{"compound": "Pt4AgCu5", "space_group": "P4/mmm", "method": "PET-MAD-S 1.6 (machine-learned potential)", "remark": "without LO-TO splitting", "highest Γ-point phonon frequency [cm-1]": 225}
{"compound": "TaTi3Mo5", "space_group": "Cm", "method": "PBEsol", "mean atomic volume [Å³ per atom]": 15.7}
{"compound": "Fe", "space_group": "Fm-3m", "method": "PBEsol", "remark": "doubtful", "unit-cell edge length a [Å]": 3.405, "measured": "a = 3.59 Å (γ, fcc)"}
{"compound": "Cd2HgS3", "space_group": "P3m1", "system": "(11-20) slab, 4.1 Å film", "method": "PBEsol", "surface energy σ [J m-2]": 0.30}